DFT-PBE predicts that In4SiGe3O14 (space group R-3m) has a formation energy per atom of -1.7 eV/atom.
LDA (VWN) gives Au substituting for Mg (site 3 of 3) in Mg5ZnO6 (space group C2/m) (20% Au) a calculated maximum bandgap in the neighbourhood of the Fermi energy of 0.540 eV and a calculated highest occupied to lowest unoccupied eigenvalue gap of 0.000 eV.
DFT-PBE predicts that heazlewoodite (nickel subsulfide) has a unit-cell parameter a of 5.725 Å, a unit-cell edge length c of 7.131 Å, a crystallographic density D$_x$ of 5.912 g/cm^3, a mean nearest-neighbor separation of 2.255 Å and a shortest interatomic distance of 2.255 Å. Measurements on it find a = 5.73 Å (α (low temperature, hR5)) and a density of 5.87 g/cm³.
DFT (LDA) predicts that a neutral missing N atom (VN) (site 1 of 8) in GeSi$_2$N$_4$ (space group Pm) (vs. pure elements, 28 atoms/cell) has a formation energy of 4.6 eV.